First-principles data

adsorbed COOH on a molybdenum (110) surface already covered with 1.7 ethylbenzene molecules per square nanometer, 1.75 nm² cell, PhEt: ethylbenzene by RPBE//rev-vdW-DF2 (remark: the same calculation in rev-vdW-DF2 missed its lab check on clean surfaces; the search may have missed a lower arrangement of the layer; the clean surface's cell may differ in width) -> ΔE_ads relative to the clean surface (positive = weaker adsorption) 0.05 eV
C6H6 on Rh(111) with 7.9 preadsorbed CO per nm², 1.01 nm² surface supercell by r²SCAN+rVV10//rev-vdW-DF2 (remark: the same calculation in rev-vdW-DF2 missed its lab check on clean surfaces; an adsorbed state may be short-lived; the slab's lower magnetic state isn't used) -> ΔE_ads relative to the clean surface (positive = weaker adsorption) 0.42 eV
NH3 coadsorbed with EtCp on Ir(111) (EtCp preadsorbed at 1.2 nm⁻²), 1.61 nm² surface supercell by r²SCAN+rVV10//rev-vdW-DF2 (remark: the same calculation in rev-vdW-DF2 missed its lab check on clean surfaces; the clean surface's cell may differ in width) -> ΔE_ads relative to the clean surface (positive = weaker adsorption) 0.28 eV
H2 adsorbed on Ru(0001) precovered with 5.9 C2H5 per nm², 1.02 nm² cell by RPBE//rev-vdW-DF2 (remark: the same calculation in rev-vdW-DF2 missed its lab check on clean surfaces; a stray imaginary mode, so a lower structure may lie near; an adsorbed state may be short-lived; it may split as it lands; it binds differently on the clean surface) -> ΔE_ads relative to the clean surface (positive = weaker adsorption) 0.32 eV
AlH(CH3)2F adsorbed on Al-terminated RuAl(100) precovered with 13.0 F per nm², 1.07 nm² surface supercell by optB88-vdW//rev-vdW-DF2 (remark: the same calculation in rev-vdW-DF2 missed its lab check on clean surfaces; the surface itself rearranges; the layer rearranges into a higher form than its reference, and a lower one may exist; it binds differently on the clean surface) -> ΔE_ads relative to the clean surface (positive = weaker adsorption) 1.88 eV
CpH adsorbed on Al/Ni-terminated NiAl(110) precovered with 6.4 Al(CH3) per nm², 0.94 nm² cell by optB88-vdW//rev-vdW-DF2 (remark: the same calculation in rev-vdW-DF2 missed its lab check on clean surfaces; it binds differently on the clean surface) -> ΔE_ads relative to the clean surface (positive = weaker adsorption) 0.16 eV
Mo(N(CH3)2)4 adsorbed on Si-terminated tetragonal MoSi2(112) precovered with 3.6 N(CH3)2 per nm², 1.65 nm² surface supercell by RPBE//rev-vdW-DF2 (remark: the same calculation in rev-vdW-DF2 missed its lab check on clean surfaces; an adsorbed state may be short-lived; it binds differently on the clean surface) -> ΔE_ads relative to the clean surface (positive = weaker adsorption) 0.07 eV
Al(CH3)2Cl* on Al-terminated θ-CuAl2(001) with 10.9 N* per nm² already present, 1.46 nm² surface supercell by r²SCAN+rVV10//rev-vdW-DF2 (remark: the same calculation in rev-vdW-DF2 missed its lab check on clean surfaces; the surface itself rearranges; may include a further rebuilding of the surface; it binds differently on the clean surface) -> ΔE_ads relative to the clean surface (positive = weaker adsorption) -1.03 eV
CH2CHCH2 adsorbed on Co/Si-terminated CoSi(100) precovered with 8.5 SiCl per nm², 1.17 nm² cell by rev-vdW-DF2 (remark: this method missed its lab check on clean surfaces; the program warned about an electronic state; an adsorbed state may be short-lived; the search may have missed a lower arrangement of the layer; it binds differently on the clean surface) -> ΔE_ads relative to the clean surface (positive = weaker adsorption) 2.26 eV
Si2H6 adsorbed on Si-terminated C54-TiSi2(111) precovered with 10.3 Cl per nm², 1.36 nm² cell by rev-vdW-DF2 (remark: this method missed its lab check on clean surfaces; the surface itself rearranges; the layer rearranges into a lower form than its reference; an adsorbed state may be short-lived; it may split as it lands; the layer has a lower arrangement that the search missed; may include a further rebuilding of the surface; it binds differently on the clean surface) -> ΔE_ads relative to the clean surface (positive = weaker adsorption) 0.28 eV
Ni(iPr-dad)2 adsorbed on Ni/Si-terminated NiSi(111) precovered with 13.0 Si per nm², 1.54 nm² cell, iPr-dad: 1,4-diisopropyl-1,4-diazabutadiene by r²SCAN+rVV10//rev-vdW-DF2 (remark: the same calculation in rev-vdW-DF2 missed its lab check on clean surfaces; the search may have missed a lower arrangement of the layer; it binds differently on the clean surface) -> ΔE_ads relative to the clean surface (positive = weaker adsorption) 0.95 eV
atomic C adsorbed on Si-terminated CoSi2(111) precovered with 3.6 CO per nm², 1.12 nm² cell by RPBE//rev-vdW-DF2 (remark: the same calculation in rev-vdW-DF2 missed its lab check on clean surfaces; the surface itself rearranges) -> ΔE_ads relative to the clean surface (positive = weaker adsorption) 0.66 eV